Computed values

cubic Y₂O₃, nearest-neighbor Oᵢ–Zr(Y) pair, charge 0, spin 1/2, on the Y site with 6 O at a mean 2.28 Å, about C1 symmetry, nucleus: Y with 6 O at 2.25 to 2.30 Å, 4.15 Å from the atom with the most spin | HSE06 hybrid DFT (remark: this charge is never the stable one; the isotropic part lacks core polarization) | isotropic ⁸⁹Y hyperfine coupling a: -4.01 MHz | axial ⁸⁹Y hyperfine coupling b (A∥ = a + 2b): -1.53 MHz